| formula | space group | case | method | remark | result |
|---|---|---|---|---|---|
| Ir₂SOCl₂ | Pm | - | HSE06+D3 | doubtful: the cell and its end members may not have kept one structure | energy of mixing from IrSCl and IrOCl in the P3m1 structure 6.168 meV/atom |
| IrNi | P4/mmm | - | DFT (LDA) | - | density of states within about 0.2 eV of the Fermi level 1.178 states/eV per atom; mean Fermi velocity 3.735 10⁵ m/s |
| KNaN₂Cl | C2/m | - | PET-MAD-S 1.6 (machine-learned potential) | - | volume 19.9 Å³ per atom |
| Ti₂TaW₅ | C2/m | - | DFT-PBEsol | - | density 15.71 g/cm³; mean distance to the nearest neighbour 2.714 Å; lattice constant a 5.480 Å; lattice constant b 8.945 Å; lattice constant c 5.483 Å; β of the conventional cell 109.8 ° |
| SrOF | C2/m | on the lattice of CaOF | DFT-r2SCAN | - | lowest optical phonon at the zone centre (negative if imaginary) 30.95 cm⁻¹; mean electronic relative permittivity 2.678; long-wavelength refractive index (mean over directions) 1.636 |
| PbNbP₂O₈ | C2/m | - | DFT-r2SCAN | - | formation energy -2.35 eV per atom |
| Hf₂WNi | P4/mmm | - | HSEsol | - | volume 16.8 Å³ per atom |
| W₅Mo₄ | I4/mmm | under 5 GPa | DFT-HSE06 | - | volume 15.4 Å³ per atom |